[PET-OMat-S (machine-learned potential)] PbAl4 (R-3m, #166) (remark: without LO-TO splitting): top optical phonon = 316 cm-1
[PBEsol] Hf4CN3 (Cmmm, #65): energy of formation = -1.77 eV/atom